Computed values

At the PBE level, Na4Ta3SbO12 (P-1) shows a mixing energy relative to NaTaO3 and NaSbO3 in the Pnma structure of -6.935 meV/atom.